With r2SCAN meta-GGA, we obtain for C on O's site with added H near the interface of amorphous Al2O3 on amorphous InGaZnO4 (6.3 Å into the amorphous InGaZnO4 from interface 2) (remark: one site in one model; the defect moves or rebonds away from this site; an unsure charge correction; its depth differs with its charge; the passivant doesn't stay bonded at the defect; includes a wider rearrangement of the stack; not checked against measurements) a binding energy (positive if bound) relative to interstitial H 4.7 Å into the amorphous InGaZnO$_4$, Fermi level at the VBM of amorphous InGaZnO$_4$ of -0.99 eV, a H dissociation energy to interstitial H 4.7 Å into a-InGaZnO$_4$, E$_F$ at mid-gap of a-InGaZnO$_4$ of -0.99 eV and a binding energy relative to interstitial H 4.7 Å into amorphous InGaZnO$_4$, bound positive, Fermi level at the amorphous InGaZnO$_4$ conduction band edge of -0.99 eV.